Calculated properties

When vacancy-mediated migration of potassium in Nb in Im-3m, No. 229 (occupying the Nb lattice site, associated with a missing Nb atom) is calculated with optB86b-vdW on r2SCAN geometries (remark: the same calculation in r2SCAN missed its lab check on differences between solutes), the Ea for diffusion, equilibrium cv is 2.70 eV and the Ea for diffusion at constant cv is -0.10 eV.
We ran optB86b-vdW on r2SCAN geometries on vacancy-mediated migration of bismuth in Rh in Fm-3m, No. 225 (occupying the Rh lattice site, associated with a missing Rh atom) (remark: the same calculation in r2SCAN missed its lab check on differences between solutes) and found that its Ea for diffusion, equilibrium cv is 3.35 eV and its Ea for diffusion at constant cv is 1.31 eV.
We ran DFT-r2SCAN on vacancy-mediated migration of iron in Ti2N in P4_2/mnm, No. 136 (substitutional on the Ti site, paired with a Ti vacancy, chemical potentials limited by the elemental phases or spontaneous vacancy formation, competing compounds neglected) (remark: this method missed its lab check; diffusion in real samples may be far faster) and found that its diffusion activation energy at the equilibrium vacancy concentration under Ti-rich conditions is 5.86 eV and its diffusion activation energy at the equilibrium vacancy concentration under N-rich conditions is 3.66 eV.
We ran PBEsol on r2SCAN geometries on Ir migration by the vacancy mechanism in NiSi2 in Fm-3m (on Ni's site, paired with a vacancy of Ni, rich limits set by the pure elements or spontaneous vacancies, ignoring other compounds) (remark: the same calculation in r2SCAN missed its lab check; an upper bound; diffusion in real samples may be far faster) and found that its diffusion activation energy at the equilibrium vacancy concentration under Ni-rich conditions is 6.75 eV and its diffusion activation energy at the equilibrium vacancy concentration under Si-rich conditions is 5.39 eV.
We ran DFT-r2SCAN on Sn migration by the vacancy mechanism in NbC in Fm-3m (on Nb's site, paired with a vacancy of Nb, rich limits set by the pure elements or spontaneous vacancies, ignoring other compounds) (remark: this method missed its lab check; an upper bound; diffusion in real samples may be far faster) and found that its diffusion activation energy at the equilibrium vacancy concentration under Nb-rich conditions is 7.77 eV and its diffusion activation energy at the equilibrium vacancy concentration under C-rich conditions is 7.71 eV.
We ran optB86b-vdW on r2SCAN geometries on vacancy-mediated migration of molybdenum in Au in Fm-3m, No. 225 (occupying the Au lattice site, associated with a missing Au atom) (remark: the same calculation in r2SCAN missed its lab check on differences between solutes) and found that its Ea for diffusion, equilibrium cv is 2.02 eV and its Ea for diffusion at constant cv is 1.41 eV.
When Ti migration by the vacancy mechanism in MoP in P-6m2 (on Mo's site, paired with a vacancy of Mo, rich limits set by the pure elements or spontaneous vacancies, ignoring other compounds) is calculated with optB86b-vdW on r2SCAN geometries (remark: the same calculation in r2SCAN missed its lab check; a structure wasn't relaxed in its final electronic state; a saddle isn't fully relaxed; diffusion in real samples may be far faster), the diffusion activation energy at the equilibrium vacancy concentration under Mo-rich conditions is 6.20 eV and the diffusion activation energy at the equilibrium vacancy concentration under P-rich conditions is 4.83 eV.
When vacancy-mediated migration of scandium in TiSi2 in Cmcm, No. 63 (Ti-site substitution plus Ti vacancy, a < c < b cell convention, element-rich limits at the elemental phases or spontaneous vacancy onset, ignoring other compounds) is calculated with RPBE on r2SCAN geometries (remark: the same calculation in r2SCAN missed its lab check; an upper bound; diffusion in real samples may be far faster), the diffusion activation energy at the equilibrium vacancy concentration under Ti-rich conditions is 7.16 eV and the diffusion activation energy at the equilibrium vacancy concentration under Si-rich conditions is 5.78 eV.